Simulation summary

CCl2F3I (Cmce), +1.2% uniaxial strain along [001] | HSE06+D3(BJ) | computed bandgap: 3.3 eV
ZnInPTe (R3m) | GGA-PBEsol | minimum optical phonon frequency ω_min at the Γ point (imaginary modes negative): 46.02 cm^-1
Sr2Ga2Bi (#65) | MACE-MPA-0 (machine-learned potential) | isotropic shear modulus μ (Hill approximation): 16.87 GPa | Young's modulus (Voigt–Reuss–Hill average): 43.05 GPa | Poisson's ratio (Voigt–Reuss–Hill average): 0.276 | longitudinal acoustic velocity (polycrystalline average): 3.071 km/s | polycrystalline transverse sound velocity: 1.707 km/s | Debye temperature (elastic): 182.1 K
La2Hf2O5Se2 (#139) | r²SCAN | a-axis lattice constant: 4.051 Å | lattice constant c: 24.73 Å | ρ_calc: 7.142 g/cm^3 | ⟨dNN⟩: 2.306 Å
Nb2Co7 (#12), +1.6% biaxial strain in the (100) plane | MACE-MPA-0 (machine-learned potential) | strain energy per atom: 4.447 meV atom⁻¹ | average in-plane stress (tensile positive): 2.370 GPa
Sc2MnFeIr2Al2 (#115) | rVV10 | orbital magnetic moment μL of the most magnetic species: 0.087 Bohr magnetons | Poisson's ratio (Voigt–Reuss–Hill average): 0.276 | longitudinal acoustic velocity (polycrystalline average): 5.286 km/s | polycrystalline transverse sound velocity: 2.939 km/s | Debye temperature (elastic): 394.6 K
GaMnIr2 (#123) | GGA-PBEsol | ρ_calc: 15.56 g/cm^3 | ⟨dNN⟩: 2.604 Å | a-axis lattice constant: 4.230 Å | lattice constant c: 3.037 Å | mean distance between the gallium site and the 12 closest atoms: 2.733 Å
Ta2MoOs (Fm-3m), +3% biaxial strain in the (111) plane | HSE | density of states within about 0.2 eV of the Fermi energy: 0.129 states/eV per atom